DFT results

GGA-PBEsol gives Sc5Pd2Ga5(031) surface in Immm, #71 a work function of 4.01 eV.
r²SCAN gives Sr2Rh2Zn(001) surface in Immm, #71 a surface formation energy of 0.75 J m⁻².